Computed values

Within PBEsol, the neutral molybdenum self-interstitial (Mo_i) in monoclinic K2MoO2S2 in C2/c (28-atom cell) is found to have a net spin moment of the cell of 2 μB and a largest spin moment on one atom of 1.269 μB.

Within BEEF-vdW, mercury-site bismuth (BiHg) in rhombohedral ordered Mg0.5Hg0.5O in R-3m (1 in 13) is found to have a net spin moment of the cell of 0.999 μB and a largest spin moment on one atom of 0.252 μB.